DFT results

At the AM05 level, LaTeF [P63/mmc] shows a Debye temperature from elastic constants of 276.1 K.